First-principles data

formula, case, method, remark, isotropic component of the aluminum-27 hyperfine interaction [MHz], ²⁷Al anisotropic hyperfine constant b (A∥ = a + 2b) [MHz]
w-AlN, "Ge_{Al}–S_{N} pair, charge -1, spin 1/2, about Cs symmetry, nucleus: Al with 4 N at 1.89 to 1.92 Å and 1 Ge at 2.58 Å, 2.58 Å from the atom with the most spin, mean of 2 alike", DD-PBE0 on HSE06 geometries, the isotropic part lacks core polarization, 3.57, 5.77
sapphire (Al2O3), "Mo_{Al} defect, charge +2, spin 1/2, about C1 symmetry, nucleus: Al with 6 O at 1.85 to 1.98 Å, 3.57 Å from the atom with the most spin", r²SCAN on HSE06 geometries, the isotropic part lacks core polarization, 8.96, 1.06